With PBEsol, we obtain for the (110) surface of ZrSnTe4 (Imma) (8.4 Å film) (remark: doubtful) a density of states within about 0.2 eV of the Fermi level of 0.336 states/eV per atom.